According to VASP (PBE), Tl in Cu at 100 °C and −0.8 GPa (remark: positive pressure is hydrostatic tension) has a binding energy between a solute atom and a vacancy of 0.399 eV, a solute–vacancy exchange barrier of 0.160 eV, a solute relaxation volume of 13.7 Å3 and a log₁₀[D<sub>solute</sub>/(cm² s⁻¹)] of -22.28.
According to our DFT code (PBEsol), HfO2: monoclinic HfO2 with 2 F and 1 N added, and 2 O removed, in charge state −1, structure 77924c has an energy relative to the starting structure of -0.37 eV.
According to DFT (PBE), C15 Laves phase BaPt<sub>2</sub> has a crystallographic density D<sub>x</sub> of 13.49 g cm⁻³, a ΔE vs. competing phases of -117 meV/atom, a cohesive energy E<sub>c</sub> of 5.09 eV/atom and a DOS at the Fermi level of 0.56 per eV per atom.
At the r2SCAN+rVV10 level, lithium monoboride [R-3m] shows a crystallographic density D<sub>x</sub> of 1.31 g cm⁻³, a ΔE vs. competing phases of 24 meV/atom, a cohesive energy E<sub>c</sub> of 4.13 eV/atom and a DOS at the Fermi level of 0.16 per eV per atom.
According to r2SCAN meta-GGA, Ac<sub>2</sub>MgNi<sub>2</sub>(110) [P4/mbm] (ISPIN = 1) has a specific surface energy of 0.87 J/m2.
At the Quantum ESPRESSO (PBE, equivalent core) level, H–Si–Si–Cl dimers at +1% strain shows a ΔE<sub>B</sub>(Si 2p) of the left atom of 0.14 eV.
According to the study of a defect (r2SCAN+rVV10, against HSE06's band edges), the H interstitial (H<sub>i</sub>) in Bi<sub>2</sub>Ca<sub>4</sub>Se [Cc] has a ΔH<sub>f</sub> of the defect at E<sub>F</sub> = E<sub>VBM</sub> + E<sub>g</sub>/2 in its most favorable growth limit of 0.50 eV.
According to HSE (33% exact exchange), a crystal of ZnTe grown at anion share 1 and a temperature of 1000 °C, with lithium doping of 10^19.5 per cm³ has an acceptor ionization energy of 0.0447 eV.